According to rev-vdW-DF2, the Si3H8* + F* → SiH3SiH2SiH2* + HF* step on Si-terminated TaSi2(10-12) bearing a F precoverage of 15.7 atoms per nm² (in-plane cell area 1.53 nm²) (remark: this method missed its lab check on clean surfaces' barriers; the layer has a lower arrangement that the search missed; the barrier may be far too high, as the path may not begin at the reactant's lowest pose; the surface itself rearranges; the layer rearranges into a higher form than its reference, and a lower one may exist; the search may have missed a lower arrangement of the layer; may include a further rebuilding of the surface; the clean surface was searched harder than the layer; it binds differently on the clean surface; the clean surface's value is doubtful) has a change in apparent activation energy relative to the clean surface, both measured from the gas phase of 1.61 eV.

According to hybrid DFT (HSE06), Mn on Ga's site in zinc-blende GaAs (space group F-43m) (charge 0, spin 2, about C3v symmetry, nucleus: As with 3 Ga at 2.43 to 2.44 Å and 1 Mn at 2.50 Å, 2.5 Å from the atom with the most spin, mean of 3 alike) (remark: the isotropic part lacks core polarization; in a test radical the isotropic part was over 25% off the all-electron value) has a Fermi contact hyperfine constant of ⁷⁵As of 5.10 MHz and a b(⁷⁵As) (anisotropic hf term, A∥ = a + 2b) of -3.51 MHz.

At the r2SCAN ΔSCF level, a Zn atom (with a share of the trapped electrons; neighbours O at 1.96, 1.98 and 2.23 Å; nearest metal Zn at 2.42 Å; 2.22 Å from the defect) at interstitial H (charge -1; as a hydroxyl; nearest metals Zn at 2.2 Å, Zn at 2.3 Å, Zn at 2.3 Å, Zn at 2.4 Å and Zn at 2.5 Å) in amorphous GaZnO_x (Ga/Zn = 1/5) (remark: not checked against measurements; a learned potential made the glass; it may ionize in a larger cell; metals trap two of the electrons, and in HSE06 such forms are almost never as stable as charge +1; without the cell's charged background, about 0.2 eV higher per unit of positive charge) shows a Zn 2p chemical shift in binding energy, referenced to the average of all Zn sites in the defect-free film of -0.09 eV.

According to rev-vdW-DF2//r2SCAN+rVV10, the removal of one surface atom as TiBr(g) on rearranged form of bare C54-TiSi2(001), after adsorbing 5.1 Br per nm² (surface area of 1.57 nm² per cell) (remark: not checked against measurements; a rebuilt layer, which a real surface needn't reach; an upper bound) has a ΔE_removal at the most favorable site found, with any ligands drawn from the surface of 6.27 eV.